Within r2SCAN, Ga1 Mg1 Sc1 (space group P63/mmc, no. 194) is found to have a density of 3.93 g/cm³, an energy above competing phases of 47 meV/atom, a cohesive energy of 3.29 eV/atom and a states at Fermi level of 0.60 per eV per atom. Cu1 Nb1 Zr2 (space group P4/nmm, no. 129) was studied in r2SCAN+rVV10, where its net magnetic moment equals 0.00 μB per atom. Within PBE, ScAsO4 (space group P2/c) is found to have a net magnetic moment of 0.00 μB per atom. Rb2NiMn2O6 (space group C2/m) was studied in r2SCAN, where its calculated band gap equals 1.71 eV. Within r2SCAN+rVV10, HfTaNbO7 (space group P1) (no spin) is found to have a volume of 10.1 Å³ per atom. Within AFQMC on cohesion (with the RPA's size correction), As1 O6 Te1 Tl1 (space group P312, no. 149) is found to have a cohesive energy by AFQMC of 3.85 eV per atom and a share of the cohesive energy that comes from correlation of 63 %. Cl1 Cs3 Sn1 (space group P63/mmc, no. 194) was studied in PBE, where its net magnetic moment equals 0.40 μB per atom. Within r2SCAN, La3 Mn1 O3 Sb2 (space group P4/nmm, no. 129) is found to have a largest atomic moment of 4.00 μB, a magnetisation of 0.00 T, a size of the spin polarisation at Fermi level of 0.0 % and a lead of parallel spins over the best other order of -353 meV per magnetic atom. Ba2 Mo1 O6 Sr1 (space group P21/c, no. 14) was studied in PBEsol, where its net magnetic moment equals 0.00 μB per atom. Th2N2Te (space group I4/mmm) was studied in HSE06, where its calculated band gap equals 2.37 eV. In4 K2 O7 (space group P-31m, no. 162) was studied in r2SCAN, where its net magnetic moment equals 0.00 μB per atom. Within r2SCAN+rVV10, RbTiCl3 (space group P-6m2) is found to have a bulk modulus of 26 GPa.